Calculated properties

bare C54-TiSi2(001), O atom (bonded to 2 Si and Ti of the surface) of reacted NO (split into N (on Si and Ti) and O (on Si and Ti)), coverage 0.64 per nm²
functional: PBEsol ΔSCF on r2SCAN+rVV10 geometries
remark: its lab check passed, but had no case like this; the thin slab distorts; the surface is metastable, as it has a lower form; other products may be lower
core-level O 1s binding energy (from the Fermi level, calibrated to one measured line): 531.57 eV

a-InGaZnO (In:Ga:Zn = 4:2:3), In atom (bonded to 6 O; 2.60 Å from the defect) at interstitial H (charge -1; as a hydroxyl; nearest metals In at 2.6 Å, In at 2.8 Å, Zn at 2.8 Å, In at 2.9 Å and Zn at 3.0 Å)
functional: HSE06 on r2SCAN geometries
remark: such values missed their lab check, which had only other elements; a learned potential made the glass; it may ionize in a larger cell; metals trap two of the electrons, and in HSE06 such forms are almost never as stable as charge +1
quadrupole coupling C_Q of ¹¹⁵In: 204 MHz

the reaction N2* → 2 N* on Rh(111) precovered with 9.9 O per nm², 1.01 nm² cell
functional: rev-vdW-DF2
remark: not checked against measurements; the layer rearranges into a higher form than its reference, and a lower one may exist; the search may have missed a lower arrangement of the layer
reaction energy (each species adsorbed separately): 2.41 eV

nickel substituted for silicon at the coincidence interface between silicon-terminated NiSi$_{2}$(111) and tantalum-terminated WC-structured TaN(0001), Γ = 1/0.88 nm⁻² (antisite atoms), 7:12 surface-cell registry, azimuthal rotation 10.9°, TaN strained -1% and -1%
functional: r²SCAN
remark: not checked against measurements; an idealized interface, with no sites tried inside the TaN
segregation energy from a substitutional site in bulk NiSi2 (negative if bound) (most stable site): 0.30 eV